TASK on r²SCAN geometries gives S-doped InSb (F-43m, 9.0×10²⁰ cm⁻³, 6.25% of Sb sites substituted) (periodic dopant array, charge state q = 0, cell fixed to the undoped r2SCAN+rVV10 lattice, no SOC) (remark: the same calculation in HSE06 missed its lab check) a calculated change in the band gap on doping (between the host-like band edges) of -0.209 eV.

DFT-HSE06 gives interstitial Pd in 2H-MoTe2 [P63/mmc] (remark: this charge state isn't settled) a distance from the Pd atom to its nearest neighbour, Te (charge +1) of 2.52 Å.